Computed values

Sc2Ni2Zn, (010) film, about 8 Å thick (on the ordered crystal's own axes)
functional: optPBE-vdW
work function Φ: 4.1 eV

HfTiN2 (11-20) (space group P63/mmc), 4.6-Å-thick slab
functional: mBEEF
work function Φ: 3.4 eV

CoNi2Al4 (space group R-3m), (0001) surface, 6.5 Å film
functional: SCAN+rVV10
work function Φ: 4.7 eV

PtZn3 (1 0 0) (space group Pmmn), 6.5-Å-thick slab
functional: r2SCAN+SOC
work function Φ: 4.7 eV

ScRu4Sn6 (space group I-42m), (100) surface, 10.2 Å film
functional: r²SCAN
work function Φ: 4.3 eV

ZrTiSe2Te2 (space group P2/m), 2D slab, layer count 3
functional: TASK
work function Φ: 5.0 eV

Ti4TaN4 (1 0 0) (space group I4/m), 6.6-Å-thick slab
functional: WC
work function Φ: 2.7 eV

PtNiAl2 (1 1 0) (space group Fm-3m), 10.5-Å-thick slab
functional: GGA-PBEsol
work function Φ: 4.8 eV